1. LiAgClBr (P4/mmm): DFT-PBE effective mass of electrons 0.28 m0
2. Ge5S3Se3Sn, 2D sheet: DFT-PBE (remark: doubtful: the k-points may have missed a band edge, or a crossing of bands) effective mass of electrons 0.18 m0